Calculated properties

Li1 Mn1 O4 V1 in Cmcm, #63, gap: HSE06, wavelength: 234, period: 94, width: 28, height: 142; Meep, on r²SCAN+U with the gap of HSE06; polarization extinction ratio (PER) of the wire grid at 234 nm 24.4 dB; 234 nm transmittance as a wire-grid polarizer 50 %
Fe5 Na17 O16 in Cm, #8, gap: HSE06, wavelength: 234, period: 100, width: 30, height: 150; Meep, on r²SCAN+U with the gap of HSE06; polarization extinction ratio (PER) of the wire grid at 234 nm 15.5 dB; 234 nm transmittance as a wire-grid polarizer 54 %